Crystal	Space group	Functional	Remark	Magnetization M [Bohr magnetons per atom]	observed
tetragonal Er2Ni2Sn	P4/mbm, no. 127	DFT-PBEsol	4f moments left out	0.0	-
hexagonal KNi2In9	P6/mmm, no. 191	DFT-PBEsol	-	0.0	-
AcTiO3	Pm-3m	DFT-r2SCAN	-	0.0	-
trigonal NiHf2N2	P-3m1, no. 164	DFT-r2SCAN	-	0.0	-
harmunite (calcium ferrite)	-	DFT-r2SCAN	-	0.0	-
Co2VSn	Fm-3m	DFT-r2SCAN	-	0.8	saturation moment per atom 0.3 μB (L2_1)
tetragonal Sr2NiTeO6	I4/m, no. 87	r2SCAN+U	-	0.0	-
TlNbTeO6	Ima2	DFT-r2SCAN	-	0.0	-
triclinic Lu4Hf3O12	P-1, no. 2	DFT-r2SCAN	-	0.0	-
cubic La2Pt2O7	Fd-3m, no. 227	DFT-HSE06	-	0.0	-
hexagonal YPd2Al	P6_3/mmc, no. 194	DFT-r2SCAN	-	0.0	-
orthorhombic samarium aluminate (SmAlO3)	Pnma, no. 62	DFT-r2SCAN	4f moments left out	0.0	-
orthorhombic PrNdCo4	Pmmm, no. 47	DFT-r2SCAN	4f moments left out	0.0	-
monoclinic NaCaBO3	Pc, no. 7	DFT-r2SCAN	-	0.0	-
CuInTeS	Cc	DFT-HSE06	-	0.0	-
RbAlP	C2/m	r2SCAN+rVV10	-	0.0	-
tetragonal AgZn2GaSe4	I-42m, no. 121	DFT-r2SCAN	-	0.0	-
tetragonal Y2Ga3	I4/mmm, no. 139	DFT-r2SCAN	-	0.0	-
hexagonal Ti2In2N	P6_3/mmc, no. 194	DFT-r2SCAN	-	0.0	-
cubic MnRh3	Pm-3m, no. 221	DFT-r2SCAN	-	0.0	-
rhombohedral Sc6MoO12	R-3, no. 148	DFT-r2SCAN	-	0.0	-
hexagonal CdWN2	P6_3/mmc, no. 194	DFT-r2SCAN	-	0.0	-
orthorhombic TlICl4	Fddd, no. 70	DFT-r2SCAN	-	0.0	-
Ru3GaGe2	P-3m1	DFT-r2SCAN	-	0.0	-